[PBEsol] 180-degree domain wall lying in the (110) plane of tetragonal PbTiO₃, both lattice directions normal to the polar axis strained by +1% (remark: the same calculation in r2SCAN+rVV10 missed its lab check): tanh-profile domain wall width, 2ξ = 2.8 angstrom